Computed values

- ScAlO3 (100) on an AlAs (110) substrate: r²SCAN+rVV10 with HSE06 band edges valence offset (film less substrate) -3.37 eV, conduction offset (film less substrate) 1.19 eV
- LaN (100) on a CaP (10-10) substrate: r²SCAN+rVV10 with HSE06 band edges valence offset (film less substrate) -0.799 eV, conduction offset (film less substrate) -1.18 eV
- AgGaTe2 (110) on a Ba2BiSbO6 (10-14) substrate, lattice match 2: r²SCAN+rVV10 with HSE06 band edges valence offset (film less substrate) 0.496 eV, conduction offset (film less substrate) -1.15 eV
- In5Cl9 (10-11) on a hexagonal MoTe2 (0001) substrate: r²SCAN+rVV10 with HSE06 band edges valence offset (film less substrate) -2.00 eV, conduction offset (film less substrate) 0.470 eV
- Ar (100) on a ScF3 (100) substrate: r²SCAN+rVV10 with HSE06 band edges valence offset (film less substrate) 0.657 eV, conduction offset (film less substrate) 2.28 eV
- PbI2 (0001) [4H polytype] on a CuInS2 (110) substrate: r²SCAN+rVV10 with HSE06 band edges valence offset (film less substrate) -1.12 eV, conduction offset (film less substrate) -0.105 eV
- RbTmS2 (0001) on a Gd3GaO6 (110) substrate: r²SCAN+rVV10 with HSE06 band edges (remark: 4f levels left out) valence offset (film less substrate) 2.76 eV, conduction offset (film less substrate) 0.617 eV
- BP (110) on a cubic CdSe (110) substrate: r²SCAN+rVV10 with HSE06 band edges valence offset (film less substrate) 0.532 eV, conduction offset (film less substrate) 1.09 eV
- CrBr3 (0001) on a WSe2 (0001) substrate: r²SCAN+rVV10 with HSE06 band edges valence offset (film less substrate) -2.18 eV, conduction offset (film less substrate) -0.592 eV
- KMgF3 (110) on a LiZnN (110) substrate: r²SCAN+rVV10 with HSE06 band edges valence offset (film less substrate) -5.87 eV, conduction offset (film less substrate) 2.02 eV
- KLaTe2 (01-12) on a CuGaS2 (101) substrate: r²SCAN+rVV10 with HSE06 band edges valence offset (film less substrate) -0.00402 eV, conduction offset (film less substrate) -0.229 eV
- I41/a CaWO4(001) on C2/c BiVO4(010): r²SCAN+rVV10 with HSE06 band edges valence offset (film less substrate) -1.18 eV, conduction offset (film less substrate) 1.26 eV
- BaO (100) on a SrSnO3 (010) substrate: r²SCAN+rVV10 with HSE06 band edges valence offset (film less substrate) 0.616 eV, conduction offset (film less substrate) 0.269 eV
- ScPdSb (100) on a TiO2 (100) (P42/mnm) substrate, lattice match 2: r²SCAN+rVV10 with HSE06 band edges valence offset (film less substrate) 3.31 eV, conduction offset (film less substrate) 0.333 eV
- Sr4As2O (110) on a TiO2 (110) (P42/mnm) substrate: r²SCAN+rVV10 with HSE06 band edges valence offset (film less substrate) 2.83 eV, conduction offset (film less substrate) 1.21 eV
- SnTe (100) on a Cs2HgO2 (110) substrate, lattice match 3: r²SCAN+rVV10 with HSE06 band edges valence offset (film less substrate) 3.03 eV, conduction offset (film less substrate) -0.123 eV
- P63/m AcCl3(11-20) on P42/mnm SnO2(100): r²SCAN+rVV10 with HSE06 band edges valence offset (film less substrate) 0.354 eV, conduction offset (film less substrate) 3.78 eV
- Fd-3m Ge(100) on Fm-3m PbSe(100): r²SCAN+rVV10 with HSE06 band edges valence offset (film less substrate) 0.171 eV, conduction offset (film less substrate) 0.531 eV
- Ibam Ba2ZnSb2(110) on P-3m1 La2O3(0001): r²SCAN+rVV10 with HSE06 band edges valence offset (film less substrate) 3.28 eV, conduction offset (film less substrate) -1.38 eV
- CaSe (100) on a LaCuOSe (100) substrate: r²SCAN+rVV10 with HSE06 band edges valence offset (film less substrate) -0.00814 eV, conduction offset (film less substrate) 0.214 eV
- hexagonal BN (0001) on a hexagonal MoTe2 (0001) substrate: r²SCAN+rVV10 with HSE06 band edges valence offset (film less substrate) -2.27 eV, conduction offset (film less substrate) 2.04 eV
- hexagonal ZnS (10-10) [4H polytype] on a SrH2 (001) substrate: r²SCAN+rVV10 with HSE06 band edges valence offset (film less substrate) 0.762 eV, conduction offset (film less substrate) -0.00676 eV
- Pnma Na2S5(110) on F-43m GaAs(110): r²SCAN+rVV10 with HSE06 band edges valence offset (film less substrate) -1.02 eV, conduction offset (film less substrate) 0.458 eV
- BaSiF6 (11-20) on a TeO2 (101) substrate: r²SCAN+rVV10 with HSE06 band edges valence offset (film less substrate) -3.27 eV, conduction offset (film less substrate) 2.92 eV
- K2SnCl6 (110) on a Ca2SiO4 (100) substrate: r²SCAN+rVV10 with HSE06 band edges valence offset (film less substrate) -1.11 eV, conduction offset (film less substrate) -3.35 eV
- cubic ZrO2 (111) on a rhombohedral MoS2 (0001) substrate: r²SCAN+rVV10 with HSE06 band edges valence offset (film less substrate) -1.99 eV, conduction offset (film less substrate) 1.59 eV
- CaO (100) on a BaF2 (110) substrate: r²SCAN+rVV10 with HSE06 band edges valence offset (film less substrate) 3.72 eV, conduction offset (film less substrate) 0.199 eV
- Cs2O (10-14) on a SiGe (110) substrate: r²SCAN+rVV10 with HSE06 band edges valence offset (film less substrate) -0.612 eV, conduction offset (film less substrate) 0.647 eV
- CaO (100) on a WSe2 (0001) substrate: r²SCAN+rVV10 with HSE06 band edges valence offset (film less substrate) -0.253 eV, conduction offset (film less substrate) 3.64 eV
- ZnSe (110) on a CaTiO3 (001) substrate: r²SCAN+rVV10 with HSE06 band edges valence offset (film less substrate) 2.69 eV, conduction offset (film less substrate) 1.10 eV
- Sr3Ti2O7 (001) on a WSe2 (0001) substrate: r²SCAN+rVV10 with HSE06 band edges valence offset (film less substrate) -0.130 eV, conduction offset (film less substrate) 1.91 eV
- CsO (011) on a Nd2O2S (0001) substrate, lattice match 2: r²SCAN+rVV10 with HSE06 band edges (remark: 4f levels left out) valence offset (film less substrate) 2.68 eV, conduction offset (film less substrate) 2.01 eV